First-principles data

According to PBE, hexagonal CsTlI4 (cesium thallium iodide) in P6_222 has a formation energy of -0.74 eV/atom.
At the r2SCAN+rVV10 level, rhombohedral GeS in R3m, rhombohedral shows a formation energy of -0.20 eV/atom. In experiments on GeS (orthorhombic, Pnma), the formation enthalpy is -69 kJ/mol.
According to r2SCAN, hexagonal ScBC in P6$_{3}$/mmc, hexagonal has a formation energy of -0.66 eV/atom.
At the r2SCAN level, herbertsmithite (Cu$_{3}$ZnO$_{6}$H$_{6}$Cl$_{2}$) shows a formation energy of -1.03 eV/atom.
According to r2SCAN+U+rVV10, monoclinic TiICl$_{2}$ in C2/m, monoclinic has a formation energy of -1.58 eV/atom.
At the r2SCAN level, tetragonal Mn$_{3}$Mg$_{2}$Li$_{2}$As$_{4}$ in I$\bar{4}$2m, tetragonal shows a formation energy of -0.66 eV/atom.
According to r2SCAN, monoclinic ReW$_{2}$TlTe$_{3}$ in P2$_{1}$/m, monoclinic (non-spin-polarized) has a formation energy of -0.10 eV/atom.
According to r2SCANh, YbHf3O7 in Cmcm has a formation energy of -3.69 eV/atom.